{"formula": "TiSe2", "sg": "R-3m", "xc": "PET-MAD-S 1.6 (machine-learned potential)", "remark": "doubtful: it includes the strain energy of another functional's geometry", "energy of formation [eV/atom]": -1.31}
{"formula": "SrAuPb2Ge", "sg": "I4mm", "xc": "PET-OMAD-S (machine-learned potential)", "energy of formation [eV/atom]": -0.35}
{"formula": "ordered Sn0.25Si0.75Te2", "sg": "C2", "xc": "hybrid DFT (HSE06)", "energy of formation [eV/atom]": -0.12}
{"formula": "Bi3SbTe6", "sg": "R-3m", "case": "R-3m order with 17% unlike pairs", "xc": "r²SCAN+rVV10", "energy of formation [eV/atom]": -0.23}
{"formula": "ZrSnSe2Te2", "sg": "P-3m1", "xc": "hybrid DFT (HSE06)", "remark": "doubtful: it includes the strain energy of another functional's geometry", "energy of formation [eV/atom]": -0.76}
{"formula": "BaSbTe2F", "sg": "P4/mmm", "xc": "PET-MAD-S 1.6 (machine-learned potential)", "energy of formation [eV/atom]": -1.48}
{"formula": "NiSiP2", "sg": "P-4m2", "xc": "DFT-PBEsol", "energy of formation [eV/atom]": -0.30}
{"formula": "PbAl2HfO6", "sg": "Amm2", "xc": "SevenNet-l3i5 (machine-learned potential)", "energy of formation [eV/atom]": -2.67}
{"formula": "ScHf2Fe9", "sg": "R-3m", "xc": "DFT-PBEsol", "energy of formation [eV/atom]": -0.24}
{"formula": "TiPtAl2", "sg": "P4/mmm", "xc": "RPA@r²SCAN", "energy of formation [eV/atom]": -0.71}
{"formula": "Y3Rh2PtIn3", "sg": "P-62m", "xc": "DFT-PBEsol", "energy of formation [eV/atom]": -0.83}
{"formula": "BaRuN3", "sg": "Cmcm", "xc": "DFT-PBEsol", "energy of formation [eV/atom]": -0.39}